1. monoclinic Sb₂Te₅ in C2/m: PBEsol+D3 formation energy 0.0 eV per atom
2. Zr5MoRh4 in P4/mmm: r2SCAN meta-GGA formation energy -0.7 eV per atom
3. HfZr3V4C6N2 in Pm: r2SCAN+SOC (remark: doubtful: it includes the strain energy of another functional's geometry) formation energy -1.0 eV per atom
4. monoclinic AsF₄P₃Sr₄ in Cm: MS1 (remark: doubtful: it includes the strain energy of another functional's geometry) formation energy -2.4 eV per atom
5. BaTaRhO6 in P312: HSE06 hybrid DFT formation energy -2.1 eV per atom
6. cubic Al₄CuNi₇Ti₄ in P-43m: r2SCAN meta-GGA formation energy -0.6 eV per atom
7. V3Te2Se4 in Cm: DFT-LDA (remark: doubtful: it includes the strain energy of another functional's geometry) formation energy -0.6 eV per atom
8. tetragonal IrNi₅Rh₂ in I4/mmm: DFT (PBEsol) formation energy 0.0 eV per atom
9. tetragonal Pt₈Ru in I4/mmm: r2SCAN meta-GGA formation energy 0.0 eV per atom
10. BaPbCu4O4 in I-4m2: r2SCAN meta-GGA formation energy -1.1 eV per atom
11. rhombohedral CN₃Ti₂V₂ in R-3m: MACE-MPA-0 (machine-learned potential) formation energy -1.2 eV per atom
12. PtAg4Cu3 in Pmmm: HSE06 hybrid DFT (remark: doubtful: it includes the strain energy of another functional's geometry) formation energy 0.0 eV per atom
13. cubic AgF₆Te in Fm-3m: r2SCAN meta-GGA formation energy -1.9 eV per atom
14. monoclinic GaInTe₃ in Cc: r2SCAN meta-GGA formation energy -0.4 eV per atom
15. monoclinic Mo₂Ta₅ in C2/m: HSE06 hybrid DFT (remark: doubtful: it includes the strain energy of another functional's geometry) formation energy -0.2 eV per atom
16. tetragonal Pt₃Rh₅ in P4/mmm: DFT (PBEsol) formation energy 0.0 eV per atom
17. tetragonal CuFeHf₂ in P4/mmm: DFT (PBEsol) formation energy -0.2 eV per atom
18. monoclinic MgV₂O₆ (magnesium metavanadate) in C2/m: WC (remark: doubtful: it includes the strain energy of another functional's geometry) formation energy -2.5 eV per atom; vs experiment: formation enthalpy -2208.3 kJ/mol (298 K)
19. monoclinic GaIn₅Pt₁₀ in P2/m: HSE06 hybrid DFT formation energy -0.6 eV per atom
20. monoclinic Hf₂TaTe₆ in C2/m, atomically thin sheet, 1 layer: r2SCAN+D3(BJ) formation energy -0.7 eV per atom
21. CaYPt4Sn2 in P-6m2: rev-vdW-DF2 (remark: doubtful: it includes the strain energy of another functional's geometry) formation energy -0.8 eV per atom
22. monoclinic GdNbO₆Sr₂ in P2₁/c: MACE-MPA-0 (machine-learned potential) formation energy -3.2 eV per atom
23. monoclinic PdPt₃Sc₂Zn₃ in Cm: r2SCAN meta-GGA formation energy -0.9 eV per atom
24. rhombohedral NiSi₂TiV₂ in R-3m: HSE06 hybrid DFT (remark: doubtful: it includes the strain energy of another functional's geometry) formation energy 0.0 eV per atom